Q: What does MACE-MPA-0 (machine-learned potential) give for SnTi5N8 (space group R-3m)?
A: The energy of formation is -1.1 eV/atom.

Experiment gives unstrained ZnS (cubic, F-43m) a density of 4.08 g/cm³.
Task: estimate the DFT-PBE result for sphalerite (zinc sulfide) (-1.5% equibiaxial strain in (001)).
Answer: density 4.084 g/cm³, mean distance to the nearest neighbour 2.344 Å, shortest distance from S to its first shell of neighbours 2.344 Å, longest distance from S to its first shell of neighbours 2.344 Å and strain normal to the (001) plane 1.756 %

Q: What does DFT-PBE give for Na2H4NiSe2O10 (space group P-1) (+1% equibiaxial strain in (100)) (remark: doubtful: the differences between the cells may be largely numerical noise or rounding)?
A: The mean electron mass is 4.48 m_e.

Task: estimate the DFT (LDA) result for IrAu (space group Pm-3m).
Answer: density of states within about 0.2 eV of the Fermi level 1.496 states/eV per atom, mean Fermi velocity 3.798 10⁵ m/s, Drude plasma energy (mean over directions) 7.537 eV and resistivity times mean free path, ρλ (mean over directions) 4.814 10⁻¹⁶ Ω m²